Computed values

| compound | space group | functional | result |
|---|---|---|---|
| ScZrCr4 | I-4m2, #119 | r2SCAN | colour CIELAB (L*) 77; colour CIELAB (a*) 1; colour CIELAB (b*) 2; colour CIELAB (C*) 2 |
| Zr2IrSi2 | C2/m | r2SCAN | states at Fermi level with spin-orbit coupling 0.45 per eV per atom; cohesive energy with spin-orbit coupling 6.44 eV/atom |